Calculated properties

Compound  Space group  Case  Theory  Result
BaLaMgNbO₆  #146  -  r2SCAN  formation energy -3.29 eV/atom
Al₁₃O₂₀  #12  compare: mixture  RPBE against the same mixture relaxed again  RPBE reaction energy for formation from the competing phases 21 meV per atom